We ran DFT-HSE06 on orthorhombic LaYSe<sub>3</sub> (space group Pnma, #62) and found that its theoretical band gap is 2.68 eV. When Cs2AcLaSeS3 (space group Pm) is calculated with DFT-PBEsol (remark: doubtful), the hole mass (harmonic mean over directions) is 0.779 m_e. When rhombohedral LaAuGe<sub>2</sub> (space group R-3m, #166) is calculated with HSE12s, the volume is 21.9 Å³/atom. When hexagonal ZrCu<sub>2</sub>Ga (space group P6<sub>3</sub>/mmc, #194) (same cell size and shape as ZrCu<sub>2</sub>Sn) is calculated with DFT-r2SCAN, the mean distance to the nearest neighbour is 2.651 Å and the mean distance from the Ga site to its 6 nearest neighbours is 2.596 Å. We ran SevenNet-l3i5 (machine-learned potential) on orthorhombic BaMnNiSbAs (space group C222<sub>1</sub>, #20) and found that its formation energy is -0.54 eV/atom. We ran DFT-PBEsol on trigonal KCdYF<sub>6</sub> (space group P312, #149) and found that its formation energy is -3.14 eV/atom. We ran PET-MAD-S 1.6 (machine-learned potential) on cubic W<sub>7</sub>Ir (space group Pm-3, #200) and found that its longitudinal speed of sound in a polycrystal is 4.664 km/s, its transverse speed of sound in a polycrystal is 2.524 km/s and its elastic Debye temperature is 333.9 K. We ran DFT (LDA) on cubic La<sub>3</sub>ScS (space group Pm-3m, #221) and found that its lowest optical phonon at the zone centre (negative if imaginary) is 63.85 cm⁻¹.